formation of AlCl₂* and Cl* from AlCl₃* on the Al/Ir-terminated IrAl(110) slab with PF₃ preadsorbed at a surface density of 2.9 nm⁻², cell cross-section 1.02 nm^2 by harmonic transition-state theory on rev-vdW-DF2 (remark: this method missed its lab check on clean surfaces' barriers; may be too fast, as any rise to the separated fragments isn't counted) -> log10 of the forward rate constant in s⁻¹ (200 °C) 9.5, log10 of the forward rate constant in s⁻¹ (300 °C) 10.1, log10 of the forward rate constant in s⁻¹ (400 °C) 10.6, log10 of the reaction probability per collision from the gas (300 °C, if the layer doesn't block it) 0.0
breakup of surface-bound CH₃OH into adsorbed CH₃ and OH fragments on the (211) face of iridium already carrying 9.1 CO per square nanometer, cell cross-section 1.09 nm^2 by harmonic transition-state theory on RPBE//rev-vdW-DF2 (remark: only an estimate, as no saddle converged; the reactant is unbound in this method, so this means little) -> log10 of the forward rate constant in s⁻¹ (200 °C) -8.3, log10 of the forward rate constant in s⁻¹ (300 °C) -4.8, log10 of the forward rate constant in s⁻¹ (400 °C) -2.3
Hf(NH)I₃(ads) → Hf(NH)I₂(ads) + I(ads) on HfN(100) with mixed Hf/N termination by harmonic transition-state theory on rev-vdW-DF2 (remark: this method missed its lab check on barriers) -> log10 of the forward rate constant in s⁻¹ (200 °C) 5.9, log10 of the forward rate constant in s⁻¹ (300 °C) 7.1, log10 of the forward rate constant in s⁻¹ (400 °C) 7.9, log10 of the backward rate constant in s⁻¹ (300 °C, per site at unit coverages) 11.3
elementary step Al(hfac)(CH₃)₂* → Al(CH₃)₂* + hfac* on a Cu(111) slab, hfac: hexafluoroacetylacetonate by harmonic transition-state theory on optB88-vdW//rev-vdW-DF2 (remark: the same calculation in rev-vdW-DF2 missed its lab check on barriers; only an estimate, as no saddle converged) -> log10 of the forward rate constant in s⁻¹ (200 °C) -4.9, log10 of the forward rate constant in s⁻¹ (300 °C) -1.9, log10 of the forward rate constant in s⁻¹ (400 °C) 0.2, log10 of the backward rate constant in s⁻¹ (300 °C, per site at unit coverages) 8.1, log10 of the reaction probability per collision from the gas (300 °C) -12.6
Br transfer to the surface (NbBr₅* → NbBr₄* + Br*) on the Si-terminated NbSi₂(10-12) slab with a preadsorbed Cl layer of 7.8 atoms nm⁻², cell cross-section 1.53 nm^2 by harmonic transition-state theory on optB88-vdW//rev-vdW-DF2 (remark: the same calculation in rev-vdW-DF2 missed its lab check on clean surfaces' barriers; the surface itself rearranges; an adsorbed state may be short-lived; the layer has a lower arrangement that the search missed; the layer rearranges into a higher form than its reference, and a lower one may exist; may be too fast, as any rise to the separated fragments isn't counted) -> log10 of the forward rate constant in s⁻¹ (200 °C) 6.4, log10 of the forward rate constant in s⁻¹ (300 °C) 7.5, log10 of the forward rate constant in s⁻¹ (400 °C) 8.3
dissociation of adsorbed Rh(CH₂CHCH₂)(CO)₂ into adsorbed Rh(CH₂CHCH)(CO)₂ and H on NH-precovered Rh(211) (7.5 NH per nm²), cell cross-section 1.07 nm^2 by harmonic transition-state theory on RPBE//rev-vdW-DF2 (remark: the layer rearranges into a higher form than its reference, and a lower one may exist; may be too fast, as any rise to the separated fragments isn't counted) -> log10 of the forward rate constant in s⁻¹ (200 °C) 1.1, log10 of the forward rate constant in s⁻¹ (300 °C) 3.1, log10 of the forward rate constant in s⁻¹ (400 °C) 4.5, log10 of the reaction probability per collision from the gas (300 °C, if the layer doesn't block it) -17.0
Al–N(CH₃)₂ bond scission in surface-bound Al(N(CH₃)₂)3, yielding Al(N(CH₃)₂)2* and N(CH₃)₂*, on Al/Ni-terminated NiAl(110) with a coadsorbed PF₃ layer of 3.7 per nm², cell cross-section 1.64 nm^2 by harmonic transition-state theory on RPBE//rev-vdW-DF2 (remark: the layer rearranges into a higher form than its reference, and a lower one may exist; may be too fast, as any rise to the separated fragments isn't counted; the reactant is unbound in this method, so this means little) -> log10 of the forward rate constant in s⁻¹ (200 °C) 4.3, log10 of the forward rate constant in s⁻¹ (300 °C) 5.8, log10 of the forward rate constant in s⁻¹ (400 °C) 6.9
the reaction CH3CH2OH* → CH3CH2O* + H* on Ru(0001) precovered with 2.9 PF3 per nm², 1.02 nm² cell by harmonic transition-state theory on optB88-vdW//rev-vdW-DF2 (remark: the same calculation in rev-vdW-DF2 missed its lab check on clean surfaces' barriers) -> log10 of the forward rate constant in s⁻¹ (200 °C) 6.3, log10 of the forward rate constant in s⁻¹ (300 °C) 7.5, log10 of the forward rate constant in s⁻¹ (400 °C) 8.4, log10 of the backward rate constant in s⁻¹ (300 °C, per site at unit coverages) 2.3
cleavage of MoF₆* into MoF₅* + F* on a tetragonal MoSi₂(112) slab terminated by Si and pre-covered by 6.5 CH₃ per nm², cell cross-section 1.24 nm^2 by harmonic transition-state theory on rev-vdW-DF2 (remark: this method missed its lab check on clean surfaces' barriers; the surface itself rearranges; the layer rearranges into a higher form than its reference, and a lower one may exist; the layer has a lower arrangement that the search missed; the saddle has no imaginary mode on a rigid slab; may include a further rebuilding of the surface; the saddle is mainly another motion than the bond's breaking; may be too fast, as any rise to the separated fragments isn't counted) -> log10 of the forward rate constant in s⁻¹ (200 °C) 5.6, log10 of the forward rate constant in s⁻¹ (300 °C) 6.8, log10 of the forward rate constant in s⁻¹ (400 °C) 7.6
reaction MoHCp2* → MoH(Cp)* + (Cp)* on Mo(321) by harmonic transition-state theory on optB88-vdW//rev-vdW-DF2 (remark: the same calculation in rev-vdW-DF2 missed its lab check on barriers; an adsorbate's ring lies on the surface, and has nearly left its metal) -> log10 of the forward rate constant in s⁻¹ (200 °C) 10.9, log10 of the forward rate constant in s⁻¹ (300 °C) 11.2, log10 of the forward rate constant in s⁻¹ (400 °C) 11.5
Al(CH₃)Cl₂(ads) → Al(CH₃)Cl(ads) + Cl(ads) on RuAl(110) with mixed Al/Ru termination by harmonic transition-state theory on r2SCAN+rVV10//rev-vdW-DF2 (remark: the same calculation in rev-vdW-DF2 missed its lab check on barriers; the slab's lower magnetic state isn't used) -> log10 of the forward rate constant in s⁻¹ (200 °C) 11.9, log10 of the forward rate constant in s⁻¹ (300 °C) 12.0, log10 of the forward rate constant in s⁻¹ (400 °C) 12.1, log10 of the backward rate constant in s⁻¹ (300 °C, per site at unit coverages) 11.3, log10 of the reaction probability per collision from the gas (300 °C) 0.0
reaction Pt(CH2CHCH2)2* → Pt(CH2CHCH2)* + CH2CHCH2* on Si-terminated PtSi(011) (axes b < a < c) precovered with 17.7 Pt per nm², cell cross-section 1.58 nm^2 by harmonic transition-state theory on rev-vdW-DF2 (remark: this method missed its lab check on clean surfaces' barriers; the surface itself rearranges; may be too fast, as any rise to the separated fragments isn't counted) -> log10 of the forward rate constant in s⁻¹ (200 °C) 9.7, log10 of the forward rate constant in s⁻¹ (300 °C) 10.2, log10 of the forward rate constant in s⁻¹ (400 °C) 10.6, log10 of the reaction probability per collision from the gas (300 °C) 0.0
*WOI₃ → *WI₃ + *O over W(110) by harmonic transition-state theory on RPBE//rev-vdW-DF2 (remark: further bonds break past the saddle) -> log10 of the forward rate constant in s⁻¹ (200 °C) 9.8, log10 of the forward rate constant in s⁻¹ (300 °C) 10.3, log10 of the forward rate constant in s⁻¹ (400 °C) 10.7
surface reaction SiBr₃N(CH₃)₂(a) → SiBr₂N(CH₃)₂(a) + Br(a) on the Si termination of HfSi(210) (unit cell axes b < c < a) by harmonic transition-state theory on rev-vdW-DF2 (remark: this method missed its lab check on barriers; the saddle is mainly another motion than the bond's breaking) -> log10 of the forward rate constant in s⁻¹ (200 °C) 9.8, log10 of the forward rate constant in s⁻¹ (300 °C) 10.1, log10 of the forward rate constant in s⁻¹ (400 °C) 10.2, log10 of the reaction probability per collision from the gas (300 °C) 0.0
*CH₃NCH → *CH₂NCH + *H over Pt(111) by harmonic transition-state theory on r2SCAN+rVV10//rev-vdW-DF2 (remark: the same calculation in rev-vdW-DF2 missed its lab check on barriers) -> log10 of the forward rate constant in s⁻¹ (200 °C) 5.2, log10 of the forward rate constant in s⁻¹ (300 °C) 6.4, log10 of the forward rate constant in s⁻¹ (400 °C) 7.3, log10 of the backward rate constant in s⁻¹ (300 °C, per site at unit coverages) 6.9
reaction Cu(CH3N(CH3)CH2C(CH3)O)(dmap)* → Cu(dmap)* + CH3N(CH3)CH2C(CH3)O* on Al/Cu-terminated θ-CuAl2(101), dmap: 1-dimethylamino-2-propoxide by harmonic transition-state theory on rev-vdW-DF2 (remark: this method missed its lab check on barriers; a bond is so stretched that an adsorbate may be little more than its pieces) -> log10 of the forward rate constant in s⁻¹ (200 °C) 9.3, log10 of the forward rate constant in s⁻¹ (300 °C) 9.9, log10 of the forward rate constant in s⁻¹ (400 °C) 10.3
reaction Si₃H₈* → SiH₃SiHSiH₃* + H* on Ru/Si-terminated CsCl-type RuSi(110) precovered with 7.2 Cl per nm², cell cross-section 0.97 nm^2 by harmonic transition-state theory on r2SCAN+rVV10//rev-vdW-DF2 (remark: the same calculation in rev-vdW-DF2 missed its lab check on clean surfaces' barriers; the surface itself rearranges; the layer rearranges into a higher form than its reference, and a lower one may exist; it may split as it lands; the barrier may be too high, as the path starts above the reactants' lowest state) -> log10 of the forward rate constant in s⁻¹ (200 °C) 1.6, log10 of the forward rate constant in s⁻¹ (300 °C) 3.7, log10 of the forward rate constant in s⁻¹ (400 °C) 5.1
the reaction Ti(CH3CH(CH2)CH3)CpCl2* → TiCpCl2* + CH3CH(CH2)CH3* on Al-terminated Al3Ti(110) by harmonic transition-state theory on r2SCAN+rVV10//rev-vdW-DF2 (remark: the same calculation in rev-vdW-DF2 missed its lab check on barriers; an adsorbate's ring lies on the surface, and has nearly left its metal; may include the slab's own magnetism; the saddle is mainly another motion than the bond's breaking) -> log10 of the forward rate constant in s⁻¹ (200 °C) 6.6, log10 of the forward rate constant in s⁻¹ (300 °C) 7.8, log10 of the forward rate constant in s⁻¹ (400 °C) 8.6
SiH₂Cl₂* dissociation into SiHCl₂* and H* on the Si-terminated (112) surface of tetragonal WSi₂ with 12.9 preadsorbed O atoms per nm², cell cross-section 1.24 nm^2 by harmonic transition-state theory on r2SCAN+rVV10//rev-vdW-DF2 (remark: the same calculation in rev-vdW-DF2 missed its lab check on clean surfaces' barriers; the surface itself rearranges; the barrier may be too high, as the path starts above the reactants' lowest state; the layer rearranges into a higher form than its reference, and a lower one may exist; may include a further rebuilding of the surface) -> log10 of the forward rate constant in s⁻¹ (200 °C) -8.8, log10 of the forward rate constant in s⁻¹ (300 °C) -5.2, log10 of the forward rate constant in s⁻¹ (400 °C) -2.7, log10 of the backward rate constant in s⁻¹ (300 °C, per site at unit coverages) -8.3
reaction Ti(CH2)* → Ti* + CH2* on Si/Ti-terminated C54-TiSi2(131) (axes a < b < c) by harmonic transition-state theory on rev-vdW-DF2 (remark: this method missed its lab check on barriers) -> log10 of the forward rate constant in s⁻¹ (200 °C) 8.9, log10 of the forward rate constant in s⁻¹ (300 °C) 9.6, log10 of the forward rate constant in s⁻¹ (400 °C) 10.2, log10 of the backward rate constant in s⁻¹ (300 °C, per site at unit coverages) 8.8
the reaction HI* → H* + I* on Ni/Si-terminated NiSi(111) precovered with 6.0 I per nm², 1.16 nm² cell by harmonic transition-state theory on RPBE//rev-vdW-DF2 (remark: an adsorbed state may be short-lived) -> log10 of the forward rate constant in s⁻¹ (200 °C) -0.3, log10 of the forward rate constant in s⁻¹ (300 °C) 1.9, log10 of the forward rate constant in s⁻¹ (400 °C) 3.5
reaction HF* → F* + H* on Al/Cu-terminated η2-CuAl(001) (axes b < c < a) by harmonic transition-state theory on optB88-vdW//rev-vdW-DF2 (remark: the same calculation in rev-vdW-DF2 missed its lab check on barriers) -> log10 of the forward rate constant in s⁻¹ (200 °C) 13.0, log10 of the forward rate constant in s⁻¹ (300 °C) 13.1, log10 of the forward rate constant in s⁻¹ (400 °C) 13.1, log10 of the backward rate constant in s⁻¹ (300 °C, per site at unit coverages) -4.0, log10 of the reaction probability per collision from the gas (300 °C) 0.0
reaction SiH3N(CH3)2* → N(CH3)2* + SiH3* on Si-terminated IrSi(011) (axes b < a < c) precovered with 5.1 F per nm², cell cross-section 1.57 nm^2 by harmonic transition-state theory on r2SCAN+rVV10//rev-vdW-DF2 (remark: the same calculation in rev-vdW-DF2 missed its lab check on clean surfaces' barriers; it may split as it lands; the surface itself rearranges; only an estimate, as no saddle converged; may be too fast, as any rise to the separated fragments isn't counted) -> log10 of the forward rate constant in s⁻¹ (200 °C) 2.8, log10 of the forward rate constant in s⁻¹ (300 °C) 4.4, log10 of the forward rate constant in s⁻¹ (400 °C) 5.5
the reaction TaCp(CO)4* → Ta(cyclo[CCHCHCHCH])(CO)4* + H* on N-terminated ε-TaN(10-11) by harmonic transition-state theory on r2SCAN+rVV10//rev-vdW-DF2 (remark: the same calculation in rev-vdW-DF2 missed its lab check on barriers; a lower path, on which other bonds change too, may exist) -> log10 of the forward rate constant in s⁻¹ (200 °C) 6.3, log10 of the forward rate constant in s⁻¹ (300 °C) 7.6, log10 of the forward rate constant in s⁻¹ (400 °C) 8.5, log10 of the reaction probability per collision from the gas (300 °C) 0.0
the reaction ZrI4* → ZrI3* + I* on Al-terminated D023-ZrAl3(110) by harmonic transition-state theory on r2SCAN+rVV10//rev-vdW-DF2 (remark: the same calculation in rev-vdW-DF2 missed its lab check on barriers) -> log10 of the forward rate constant in s⁻¹ (200 °C) 6.3, log10 of the forward rate constant in s⁻¹ (300 °C) 7.5, log10 of the forward rate constant in s⁻¹ (400 °C) 8.3, log10 of the backward rate constant in s⁻¹ (300 °C, per site at unit coverages) 7.6, log10 of the reaction probability per collision from the gas (300 °C) 0.0
reaction ScI3* + Si* → ScI2* + SiI* on Sc/Si-terminated ScSi(010) (axes c < a < b) by harmonic transition-state theory on RPBE//rev-vdW-DF2 (remark: no saddle, and the path may rise further) -> log10 of the forward rate constant in s⁻¹ (200 °C, per site at unit coverages) -7.0, log10 of the forward rate constant in s⁻¹ (300 °C, per site at unit coverages) -3.6, log10 of the forward rate constant in s⁻¹ (400 °C, per site at unit coverages) -1.3, log10 of the backward rate constant in s⁻¹ (300 °C, per site at unit coverages) 8.5
cleavage of SiHCl₃* into SiHCl₂* + Cl* on a TaSi₂(10-12) slab terminated by Si and pre-covered by 3.9 N(CH₃)₂ per nm², cell cross-section 1.53 nm^2 by harmonic transition-state theory on r2SCAN+rVV10//rev-vdW-DF2 (remark: the same calculation in rev-vdW-DF2 missed its lab check on clean surfaces' barriers; the barrier may be too low, as DFT didn't follow the whole path) -> log10 of the forward rate constant in s⁻¹ (200 °C) -0.8, log10 of the forward rate constant in s⁻¹ (300 °C) 1.6, log10 of the forward rate constant in s⁻¹ (400 °C) 3.3, log10 of the reaction probability per collision from the gas (300 °C, if the layer doesn't block it) -11.6
reaction AlI3* → AlI2* + I* on Al-terminated γ-TiAl(110) precovered with 17.5 F per nm², cell cross-section 1.37 nm^2 by harmonic transition-state theory on optB88-vdW//rev-vdW-DF2 (remark: the same calculation in rev-vdW-DF2 missed its lab check on clean surfaces' barriers; the surface itself rearranges; the layer rearranges into a higher form than its reference, and a lower one may exist; it may split as it lands; the layer has a lower arrangement that the search missed; the layer rearranges into a lower form than its reference; the search may have missed a lower arrangement of the layer; may include a further rebuilding of the surface; the path may rise further; only an estimate, as no saddle converged; may be too fast, as any rise to the separated fragments isn't counted) -> log10 of the forward rate constant in s⁻¹ (200 °C) 6.4, log10 of the forward rate constant in s⁻¹ (300 °C) 7.4, log10 of the forward rate constant in s⁻¹ (400 °C) 8.1